Formula  Symmetry  System  experiment  Method  Remark  Ionization potential (IP) [eV]
monoclinic BiInSb4Te9  Cm  freestanding sheet, 2L  -  PBE+D3(BJ)  doubtful  4.87
monoclinic MgGeO3(001)  C2/m  6.2 Å thick film  -  LDA  -  7.23
orthorhombic ordered PbZr0.5Ti0.5O3(010)  Amm2  4.0 Å thick film  -  r2SCAN  -  5.19
orthorhombic Li2HOI(001)  Pnma  9.7 Å thick film  -  PW91  -  5.81
AlBN2  -  (11-20) film, about 8 Å thick ({110} on the underlying cubic axes), with Sb for the outermost Al  -  r2SCAN  -  5.39
orthorhombic Si3GeSn2(100)  Imm2  4.1 Å film with H-terminated surfaces  -  PBEsol  -  4.88
LuTaO4  P2/c  (001) surface, 10.5 Å film  -  PBE  -  6.56
zinc-blende GaSb(110)  F-43m  12.8 Å thick film  ionisation energy = 4.79 eV (single crystal, (110) face, 1x1 surface)  PBE0@PBE  -  5.07
karrooite (MgTi2O5)  Cmcm  (001) surface, 15.0 Å thick film  -  PBEsol  -  6.11
rock-salt NaBr  Fm-3m  (001) surface, 14.8 Å film  -  PBEsol  -  6.36
monoclinic ordered Ga0.25Al0.75N(010)  Cm  7.8 Å thick film  -  LDA  -  5.95
InGaAlN3  P21  (001) surface, 4.9 Å film  -  SCAN  -  6.01